First-principles data

crystal; symmetry; system; functional; remark; result
trigonal Al₃Pd₂; P3̄m1; unsupported (112̄0) film with a thickness of 1.48 nm, made, 7 atomic layers, 300 K, current along [1-100]; RPBE on rescaled r2SCAN geometries; not checked against measurements; "Sharvin conductance per unit width 10.4 G₀/nm; Sharvin conductance per unit area 0.539 ×10¹⁵ S/m²; ballistic conductance per unit area normalised by its bulk value 0.963; CRTA conductivity divided by the bulk value at identical τ 0.627"
hexagonal NbSi₂ (niobium disilicide); P6₂22; unsupported (101̄0) film with a thickness of 0.79 nm, made, 11 atomic layers, both faces Si-terminated and cut 0.66 Å above the next Si layer, 300 K, current along [1-210]; RPBE on rescaled r2SCAN geometries; not checked against measurements; "Sharvin conductance per unit width 2.51 G₀/nm; Sharvin conductance per unit area 0.246 ×10¹⁵ S/m²; ballistic conductance per unit area normalised by its bulk value 0.695; CRTA conductivity divided by the bulk value at identical τ 0.484"
cubic AuAl₂ (gold dialuminide); Fm3̄m; unsupported (111) film with a thickness of 1.73 nm, made, 15 atomic layers, both faces Al-terminated and cut 0.87 Å above the next Au layer, 300 K, current along [1-21]; DFT-r2SCAN; not checked against measurements; "Sharvin conductance per unit width 13.9 G₀/nm; Sharvin conductance per unit area 0.623 ×10¹⁵ S/m²; ballistic conductance per unit area normalised by its bulk value 0.842; CRTA conductivity divided by the bulk value at identical τ 0.692"
Al2Sc; Fd-3m; free-standing 0.65 nm thick (111) film, 5 atomic layers, both faces Al-terminated and cut 1.64 Å above the next Sc layer, 300 K, current along [10-1]; PBEsol on rescaled r2SCAN geometries; "not checked against measurements; very sensitive to the Fermi level"; "Sharvin conductance per unit width 3.81 G₀/nm; Sharvin conductance per unit area 0.452 ×10¹⁵ S/m²; ballistic conductance per unit area normalised by its bulk value 0.831; CRTA conductivity divided by the bulk value at identical τ 0.704"
PtAl; P213; free-standing 0.73 nm thick (100) film, 6 atomic layers, both faces Al/Pt-terminated and cut 0.92 Å above the next Al/Pt layer, with 4.2 H atoms/nm² adsorbed in an ordered layer on the top face, 300 K, current along the less conductive in-plane <100> axis; DFT-r2SCAN; not checked against measurements; "Sharvin conductance per width G_Sh/W at a Fermi-level offset of -0.2 eV 3.20 G₀/nm; Sharvin conductance per width G_Sh/W at a Fermi-level offset of -0.1 eV 2.89 G₀/nm; Sharvin conductance per width G_Sh/W at a Fermi-level offset of +0.1 eV 4.12 G₀/nm; Sharvin conductance per width G_Sh/W at a Fermi-level offset of +0.2 eV 4.54 G₀/nm"
Nb3Al; Pm-3n; free-standing 1.24 nm thick (100) film, 9 atomic layers, both faces Al/Nb-terminated, 300 K, current along the less conductive in-plane <100> axis; PBEsol on rescaled r2SCAN geometries; "not checked against measurements; functionals differ widely on its moments"; "Sharvin conductance per unit width 8.49 G₀/nm; Sharvin conductance per unit area 0.537 ×10¹⁵ S/m²; ballistic conductance per unit area normalised by its bulk value 0.555; CRTA conductivity divided by the bulk value at identical τ 0.421"
orthorhombic AlCu₃; Pmmn; unsupported (100) film with a thickness of 0.42 nm, made, with the a axis shorter than b, 2 atomic layers, 300 K, current along [010]; PBEsol on rescaled r2SCAN geometries; not checked against measurements; "Sharvin conductance per unit width 6.44 G₀/nm; Sharvin conductance per unit area 1.19 ×10¹⁵ S/m²; ballistic conductance per unit area normalised by its bulk value 1.24; CRTA conductivity divided by the bulk value at identical τ 1.17"
OsSi; Pm-3m; free-standing 0.42 nm thick (111) film, 5 atomic layers, both faces Si-terminated, 300 K, current along [1-21]; PBEsol + non-self-consistent spin-orbit coupling on rescaled r2SCAN geometries; not checked against measurements; "Sharvin conductance per width G_Sh/W at a Fermi-level offset of -0.2 eV 3.18 G₀/nm; Sharvin conductance per width G_Sh/W at a Fermi-level offset of -0.1 eV 3.90 G₀/nm; Sharvin conductance per width G_Sh/W at a Fermi-level offset of +0.1 eV 4.08 G₀/nm; Sharvin conductance per width G_Sh/W at a Fermi-level offset of +0.2 eV 3.50 G₀/nm"
tetragonal TaP (tantalum monophosphide); I4₁md; unsupported (001) film with a thickness of 0.57 nm, made, 4 atomic layers, unlike faces with the top one Ta-terminated, with 9 F atoms/nm² adsorbed in an ordered layer on the top face, 300 K, current along the more conductive in-plane <100> axis; PBEsol on rescaled r2SCAN geometries; not checked against measurements; "Sharvin conductance per unit width 5.62 G₀/nm; Sharvin conductance per unit area 0.769 ×10¹⁵ S/m²; ballistic conductance per unit area normalised by its bulk value 15.1; CRTA conductivity divided by the bulk value at identical τ 12.3"
cubic Ag (metallic silver); Fm3̄m; unsupported (111) film with a thickness of 1.19 nm, made, 5 atomic layers, with 6.9 H atoms/nm² adsorbed in an ordered layer on the top face, 300 K, current along [10-1]; RPBE on rescaled r2SCAN geometries; not checked against measurements; "Sharvin conductance per width G_Sh/W at a Fermi-level offset of -0.2 eV 8.94 G₀/nm; Sharvin conductance per width G_Sh/W at a Fermi-level offset of -0.1 eV 8.57 G₀/nm; Sharvin conductance per width G_Sh/W at a Fermi-level offset of +0.1 eV 8.68 G₀/nm; Sharvin conductance per width G_Sh/W at a Fermi-level offset of +0.2 eV 8.81 G₀/nm"
trigonal Ta₂N (tantalum heminitride); P3̄m1; unsupported (0001) film with a thickness of 0.49 nm, made, 3 atomic layers, both faces Ta-terminated and cut 1.26 Å above the next N layer, 300 K, current along [11-20]; RPBE on rescaled r2SCAN geometries; not checked against measurements; "Sharvin conductance per width G_Sh/W at a Fermi-level offset of -0.2 eV 5.06 G₀/nm; Sharvin conductance per width G_Sh/W at a Fermi-level offset of -0.1 eV 5.27 G₀/nm; Sharvin conductance per width G_Sh/W at a Fermi-level offset of +0.1 eV 5.93 G₀/nm; Sharvin conductance per width G_Sh/W at a Fermi-level offset of +0.2 eV 6.18 G₀/nm"
HfN; Fm-3m; free-standing 0.64 nm thick (110) film, 4 atomic layers, 300 K, current along [001]; DFT-r2SCAN; "not checked against measurements; magnetic here, unlike the bulk, perhaps spuriously; functionals differ widely on its moments"; "Sharvin conductance per width G_Sh/W at a Fermi-level offset of -0.2 eV 5.29 G₀/nm; Sharvin conductance per width G_Sh/W at a Fermi-level offset of -0.1 eV 5.50 G₀/nm; Sharvin conductance per width G_Sh/W at a Fermi-level offset of +0.1 eV 6.44 G₀/nm; Sharvin conductance per width G_Sh/W at a Fermi-level offset of +0.2 eV 6.89 G₀/nm"
tetragonal MoSi₂ (moly disilicide); I4/mmm; unsupported (110) film with a thickness of 2.94 nm, made, 13 atomic layers, with 5.6 F atoms/nm² adsorbed in an ordered layer on the top face, 300 K, current along [1-1-1]; PBEsol on rescaled r2SCAN geometries; not checked against measurements; "Sharvin conductance per width G_Sh/W at a Fermi-level offset of -0.2 eV 9.48 G₀/nm; Sharvin conductance per width G_Sh/W at a Fermi-level offset of -0.1 eV 7.62 G₀/nm; Sharvin conductance per width G_Sh/W at a Fermi-level offset of +0.1 eV 8.43 G₀/nm; Sharvin conductance per width G_Sh/W at a Fermi-level offset of +0.2 eV 8.04 G₀/nm"
hexagonal TaN (tantalum(III) nitride); P6̄m2; unsupported (101̄0) film with a thickness of 3.05 nm, made, 24 atomic layers, unlike faces with the top one Ta-terminated, 300 K, current along [0001]; PBEsol + non-self-consistent spin-orbit coupling on rescaled r2SCAN geometries; not checked against measurements; "Sharvin conductance per unit width 7.51 G₀/nm; Sharvin conductance per unit area 0.192 ×10¹⁵ S/m²; ballistic conductance per unit area normalised by its bulk value 12.9; CRTA conductivity divided by the bulk value at identical τ 10.4"
orthorhombic TiSi₂ (titanium disilicide); Fddd; unsupported (001) film with a thickness of 2.98 nm, made, with a the shortest axis and c the longest, 14 atomic layers, with 5.1 N atoms/nm² adsorbed in an ordered layer on the top face, 300 K, current along [1-10]; DFT-r2SCAN; "not checked against measurements; magnetic here, unlike the bulk, perhaps spuriously; functionals differ widely on its moments"; "Sharvin conductance per unit width 18.2 G₀/nm; Sharvin conductance per unit area 0.474 ×10¹⁵ S/m²; ballistic conductance per unit area normalised by its bulk value 0.761; CRTA conductivity divided by the bulk value at identical τ 0.561; majority-spin ballistic conductance fraction G_maj/(G_maj + G_min) 50 %; ballistic conductance ratio G/G_clean (same crystallographic direction) 1.01"
hexagonal Os (osmium); P6₃/mmc; unsupported (0001) film with a thickness of 0.65 nm, made, 3 atomic layers, with 7.7 Cl atoms/nm² adsorbed in an ordered layer on the top face, 300 K, current along [11-20]; PBEsol on rescaled r2SCAN geometries; "not checked against measurements; the adsorbed atoms are so close that they probably repel and overlap"; "Sharvin conductance per width G_Sh/W at a Fermi-level offset of -0.2 eV 9.54 G₀/nm; Sharvin conductance per width G_Sh/W at a Fermi-level offset of -0.1 eV 9.32 G₀/nm; Sharvin conductance per width G_Sh/W at a Fermi-level offset of +0.1 eV 9.38 G₀/nm; Sharvin conductance per width G_Sh/W at a Fermi-level offset of +0.2 eV 9.60 G₀/nm"